| formula | system | method | N↑ − N↓ summed over all Hf atoms [electrons] | N↑ − N↓ summed over all O atoms [electrons] | N↑ − N↓ summed over all S atoms [electrons] | N↑ − N↓ summed over all W atoms [electrons] |
|---|---|---|---|---|---|---|
| monoclinic hafnium dioxide | sulfur incorporated on the oxygen sublattice next to tungsten incorporated on the hafnium sublattice, charge -1, spin 3/2, on the O site with 3 Hf at a mean 2.08 Å, about C1 symmetry | DD-PBE0 on HSE06 geometries | 0.14 | 0.59 | 0.08 | 2.18 |